Calculated properties

When the band of the C-C stretch of CH bonded to two C and Ir (mixed with the scissor of CH2 bonded to two C; bend of CH bonded to two C and Ir; one mode per cell) at the reacting site after the step O-H* + Ir(MeCp)(chd) → O-Ir(chd)* + MeCpH (chd = 1,3-cyclohexadiene) on hydroxylated (101) face of α-cristobalite SiO2 with 4.9 OH nm⁻² present as single silanols (in-plane cell area of 1.6 nm²) is calculated with rev-vdW-DF2 (remark: not checked against measurements; the product may have lower forms), the IR band intensity per simulation cell (electric field along the surface normal) is 0.9 km/mol.